First-principles data

1. cubic SnCa2 (Fm-3m), uniaxial [001] strain of -1%: BLYP+D3 total energy per atom referenced to zero strain 0.583 meV atom⁻¹, axial stress under uniaxial loading (tensile positive) -0.550 GPa
2. monoclinic GaTe, uniaxial [010] strain of +4.5%: rVV10 total energy per atom referenced to zero strain 9.369 meV atom⁻¹, axial stress under uniaxial loading (tensile positive) 2.050 GPa
3. HfSrO3 (Cmcm), ε_biax = +2% in the (001) plane, all other strains zero: PET-MAD-S 1.6+D3(BJ) (machine-learned potential) total energy per atom referenced to zero strain 12.80 meV atom⁻¹, direction-averaged in-plane stress σip (positive for tension) 7.335 GPa
4. CdMgSTe (R3m), ε_biax = -1% in the (0001) plane: PBEsol total energy per atom referenced to zero strain 1.519 meV atom⁻¹, direction-averaged in-plane stress σip (positive for tension) -0.834 GPa
5. Hg2ZnAu6Pt3 (Cmm2), ε_biax = +2% in the (100) plane: PET-OMat-S (machine-learned potential) total energy per atom referenced to zero strain 2.770 meV atom⁻¹, direction-averaged in-plane stress σip (positive for tension) 1.170 GPa
6. orthorhombic Sb2Se3, uniaxial [001] strain of -2%: rVV10 total energy per atom referenced to zero strain 1.296 meV atom⁻¹, axial stress under uniaxial loading (tensile positive) -0.725 GPa
7. HgCdZn2S3Se (Amm2), ε_biax = +0.75% in the (100) plane: r2SCAN-L total energy per atom referenced to zero strain 0.589 meV atom⁻¹, direction-averaged in-plane stress σip (positive for tension) 0.790 GPa
8. ordered Sr0.75Ca0.25Se2 (P2), +2.4% uniaxial deformation along [001], cell otherwise fixed: r2SCAN total energy per atom referenced to zero strain 2.848 meV atom⁻¹, axial stress under uniaxial loading (tensile positive) 1.308 GPa
9. orthorhombic tridymite (SiO2) (C222_1), -3% uniaxial deformation along [001], cell otherwise fixed: LDA total energy per atom referenced to zero strain 3.232 meV atom⁻¹, axial stress under uniaxial loading (tensile positive) -2.011 GPa
10. Al4GeO8 (C2/m), uniaxial [100] strain of +2%: MACE-MPA-0 (machine-learned potential) total energy per atom referenced to zero strain 1.864 meV atom⁻¹, axial stress under uniaxial loading (tensile positive) 3.001 GPa
11. CdZn4SeTe4 (R3m), +2.4% biaxial strain in the (10-10) plane, other dimensions held: Stillinger-Weber (force field) total energy per atom referenced to zero strain 12.41 meV atom⁻¹, direction-averaged in-plane stress σip (positive for tension) 2.861 GPa
12. ZnS (P6_3mc), ε_biax = +3% in the (0001) plane, all other strains zero: r2SCAN total energy per atom referenced to zero strain 19.53 meV atom⁻¹, direction-averaged in-plane stress σip (positive for tension) 4.986 GPa
13. Ga3InN3As (Cm), ε_biax = +3% in the (010) plane, all other strains zero: PET-OMat-S (machine-learned potential) total energy per atom referenced to zero strain 20.58 meV atom⁻¹, direction-averaged in-plane stress σip (positive for tension) 6.739 GPa
14. Bi4CdZnSr4 (Cm), ε_biax = +1.2% in the (001) plane: PBEsol total energy per atom referenced to zero strain 1.630 meV atom⁻¹, direction-averaged in-plane stress σip (positive for tension) 0.658 GPa
15. Sn2RbCsO3 (R-3m), ε_biax = -0.8% in the (10-10) plane: PET-OMAD-S (machine-learned potential) total energy per atom referenced to zero strain 0.589 meV atom⁻¹, direction-averaged in-plane stress σip (positive for tension) -0.467 GPa
16. CaBiAsO6 (P312), +1% biaxial strain in the (11-20) plane, other dimensions held: PBEsol total energy per atom referenced to zero strain 1.769 meV atom⁻¹, direction-averaged in-plane stress σip (positive for tension) 2.110 GPa
17. PdY (Cmcm), uniaxial [010] strain of -2.4%: MACE-MPA-0 (machine-learned potential) total energy per atom referenced to zero strain 3.122 meV atom⁻¹, axial stress under uniaxial loading (tensile positive) -1.817 GPa
18. ZnHg2MgTe4 (P3m1), shear strain of +1.12% between the [11-20] and [0001] directions: r2SCAN total energy per atom referenced to zero strain 0.163 meV atom⁻¹, shear stress component 0.140 GPa
19. Pt3TiZr2GeSi2 (Imm2), shear strain of +2.25% between the [010] and [001] directions: PBEsol total energy per atom referenced to zero strain 2.331 meV atom⁻¹, shear stress component 1.825 GPa
20. Al2GaN3 (P4/nmm), ε_biax = -2.4% in the (110) plane: r2SCAN total energy per atom referenced to zero strain 15.82 meV atom⁻¹, direction-averaged in-plane stress σip (positive for tension) -12.71 GPa
21. ZnSrC2O6 (R-3), ε_biax = -0.75% in the (10-10) plane: r2SCAN total energy per atom referenced to zero strain 0.521 meV atom⁻¹, direction-averaged in-plane stress σip (positive for tension) -0.964 GPa
22. TlY2CsSe4 (P-6m2), uniaxial [0001] strain of +1%: optB88-vdW total energy per atom referenced to zero strain 0.561 meV atom⁻¹, axial stress under uniaxial loading (tensile positive) 0.609 GPa
23. Gd3ScO (Pm-3m), -1.2% biaxial strain in the (001) plane: MACE-MPA-0 (machine-learned potential) (remark: not the ground state) total energy per atom referenced to zero strain 2.533 meV atom⁻¹, direction-averaged in-plane stress σip (positive for tension) -1.465 GPa
24. GaCo2Sc3 (P4/mmm), uniaxial [001] strain of -3.6%: r2SCAN (remark: doubtful) total energy per atom referenced to zero strain 7.715 meV atom⁻¹